orthorhombic BaV₆O₁₆ in Amm2, no. 38 | PBE+U | formation energy per atom -2.33 eV/atom